At the DFT (r2SCAN) level, interstitial Sn (Sn_i) diffusion in hexagonal zirconium diboride (P6/mmm, no. 191) shows a Sn magnetic moment in the lowest-energy configuration of 0 μB, a relaxation volume in the lowest-energy state of 32.2 Å^3, a shortest Sn–B interatomic distance in the most stable configuration of 2.13 Å and a shortest Sn–Zr interatomic distance in the most stable configuration of 2.68 Å.